| compound | symmetry | system | method | remark | result | measured |
|---|---|---|---|---|---|---|
| Al<sub>3</sub>Re<sub>2</sub>Si | P4mm, No. 99 | - | r²SCAN | - | formation energy -0.40 eV/atom | - |
| As<sub>2</sub>CaO<sub>6</sub> | P6<sub>3</sub>/mcm, No. 193 | - | r²SCAN | - | change of the gap with temperature near 300 K at a fixed lattice, with r2SCAN's phonons -0.769 meV/K | - |
| AlMg<sub>2</sub>NaSe<sub>4</sub> | Pmn2<sub>1</sub>, No. 31 | (230) slab | r²SCAN | - | surface energy 0.44 J/m2 | - |
| LaY3Rh3PtSbTe3 | R3m | - | r²SCAN+rVV10 | - | bulk modulus 103 GPa | - |
| N<sub>6</sub>Ti<sub>5</sub> | C2/m, No. 12 | - | r²SCAN, for the best-conducting or the mean polarisation | above a zero of ε1 at 1.52 eV that is too damped to count | energy of the lowest plasmon for the best-conducting or the mean polarisation 12.43 eV | - |
| Cs<sub>7</sub>CuPb<sub>8</sub> | Pa-3, No. 205 | - | r²SCAN+rVV10 | - | shear modulus 5 GPa; Young's modulus 13 GPa | - |
| Ta2OsIrSi2 (tantalum osmium iridium silicide) | Pmc2_1, no. 26 | - | r²SCAN | - | density 15.04 g/cm³; energy above competing phases 6 meV/atom; cohesive energy 7.49 eV/atom; states at Fermi level 0.56 per eV per atom | - |
| wurtzite BeTe | P6<sub>3</sub>mc, No. 186 | - | r²SCAN | - | density 4.99 g/cm³; energy above competing phases 6 meV/atom | BeTe (F-43m): density = 5.09 g/cm³ |
| BaN<sub>2</sub>OW | Pna2<sub>1</sub>, No. 33 | (013) slab | r²SCAN | - | surface energy 0.97 J/m2 | - |
| N<sub>2</sub>ScTi | C2/m, No. 12 | - | r²SCAN | - | density 4.86 g/cm³; energy above competing phases 14 meV/atom; cohesive energy 6.62 eV/atom; states at Fermi level 0.27 per eV per atom | - |
| O<sub>7</sub>SrTi<sub>3</sub> | P2<sub>1</sub>/m, No. 11 | (100) slab | r²SCAN | - | ionization energy 5.54 eV | - |
| AsS<sub>2</sub>Tl | Cc, No. 9 | - | r²SCAN | - | net magnetic moment 0.00 μB/atom | - |
| Al<sub>4</sub>Ho<sub>3</sub>Sc<sub>2</sub> | P6<sub>3</sub>/mcm, No. 193 | - | r²SCAN | 4f moments left out | largest atomic moment 0.16 μB; magnetisation 0.05 T; size of the spin polarisation at Fermi level 19 %; lead of parallel spins over the best other order 5 meV per magnetic atom | - |
| CaN<sub>5</sub>OTa<sub>3</sub> | Iba2, No. 45 | - | HSE06 | without LO-TO splitting | highest zone-center phonon frequency 920 cm-1 | - |
| Tb3PS2 | Immm | wavelength: 555, thickness: 200 | PBEsol | - | contrast of the reflectance between polarisations at 555 nm 2 points | - |
| ThIrSn | P-62m | - | LDA | - | shear modulus 65 GPa; Young's modulus 170 GPa | - |